Calculated properties

Within r2SCAN, the (103) surface of YMnAl (space group Imma) is found to have a surface energy γ of 1.41 J/m^2.
Within r2SCAN+rVV10, the perovskite NaMgF<sub>3</sub> (001) surface (space group Pnma) is found to have a surface energy γ of 0.90 J/m^2.
the spinel CdIn<sub>2</sub>S<sub>4</sub> (311) surface was studied in r2SCAN+rVV10, where its surface energy γ equals 0.70 J/m^2.
the cubic Co<sub>2</sub>InGe (210) surface (space group Fm-3m) was studied in r2SCAN, where its surface energy γ equals 0.80 J/m^2.
the tetragonal Mn<sub>3</sub>Fe<sub>3</sub>Ga<sub>2</sub> (100) surface (space group P-4m2) was studied in r2SCAN, where its surface energy γ equals 1.84 J/m^2.
Within r2SCAN, the (10-14) surface of Rh2PtSn4 (space group R-3m) is found to have a surface energy γ of 1.00 J/m^2.
The (101) surface of Bi2In4S9 (space group P21/m) was studied in r2SCAN+rVV10, where its surface energy γ equals 0.40 J/m^2.
Within r2SCAN+rVV10, the cubic Na<sub>3</sub>Os<sub>4</sub>O<sub>12</sub> (100) surface (space group Im-3) is found to have a surface energy γ of 1.30 J/m^2.
The (11-20) surface of HfZrAg2Ga2 (space group P-6m2) was studied in r2SCAN, where its surface energy γ equals 1.62 J/m^2.
Within r2SCAN, the LTO La<sub>2</sub>CuO<sub>4</sub> (131) surface is found to have a surface energy γ of 1.10 J/m^2.
the 211 MAX phase Cr<sub>2</sub>AlC (0001) surface (no spin) was studied in LDA, where its surface energy γ equals 2.72 J/m^2.
the tetragonal TmPtGa<sub>5</sub> (102) surface (space group P4/mmm) was studied in r2SCAN, where its surface energy γ equals 0.96 J/m^2.
Within r2SCAN, the tetragonal TiIr<sub>3</sub>Al<sub>2</sub> (102) surface (space group P4/mmm) is found to have a surface energy γ of 2.47 J/m^2.
The (121) surface of Ti5VRh6 (space group Immm) was studied in r2SCAN, where its surface energy γ equals 2.32 J/m^2.
the tetragonal SrAu<sub>2</sub>Bi<sub>4</sub> (211) surface (space group P4<sub>2</sub>/mnm) was studied in r2SCAN+rVV10 (remark: perhaps lowered by a distortion), where its surface energy γ equals 0.52 J/m^2.
Within r2SCAN+U, the (110) surface of V6O11 (space group P-1) is found to have a surface energy γ of 1.01 J/m^2.
the trigonal Zr<sub>9</sub>O<sub>2</sub>N<sub>4</sub> (01-13) surface (space group P-3c1) was studied in r2SCAN, where its surface energy γ equals 2.07 J/m^2.
the tetragonal Ac<sub>3</sub>VN<sub>5</sub> (114) surface (space group I4/mcm) was studied in r2SCAN, where its surface energy γ equals 1.08 J/m^2.
Within r2SCAN, the trigonal Ni<sub>15</sub>ZnSi<sub>24</sub> (10-11) surface (space group P3m1) (no spin) is found to have a surface energy γ of 1.64 J/m^2.
The (001) surface of BaCa23Ti4O32 (space group Cmmm) was studied in r2SCAN, where its surface energy γ equals 0.57 J/m^2.
Within r2SCAN+rVV10, the trigonal Nd<sub>6</sub>Ge<sub>3</sub>S<sub>14</sub> (0001) surface (space group P3) (remark: may be polar) is found to have a surface energy γ of 0.85 J/m^2.
Within r2SCAN+U+rVV10, the trigonal Na<sub>3</sub>MoCl<sub>6</sub> (10-11) surface (space group P-31c) is found to have a surface energy γ of 0.32 J/m^2.
Within r2SCAN, the rhombohedral KScO<sub>2</sub> (10-14) surface (space group R-3m) is found to have a surface energy γ of 0.62 J/m^2.
Within r2SCAN, the (001) surface of Ba3Al2Si2 (space group Immm) is found to have a surface energy γ of 0.32 J/m^2.